Calculations on As1 Mn1 Ru2 (P4/mmm) (parallel spins) with DFT (r2SCAN) yield a computed band gap Eg of 0.00 eV.
With N12, we obtain for Al1 Ba2 Zn1 (Imm2) (-2.25% equibiaxial strain in (100)) (remark: doubtful: the k-mesh, or the interpolation on it, may be too coarse) a density of electronic states g(E) within roughly 0.2 eV on either side of the Fermi level of 0.750 states/eV per atom, a Fermi-surface average of vF of 3.642 10⁵ m/s and a strain-induced change in total energy of 7.117 meV atom⁻¹.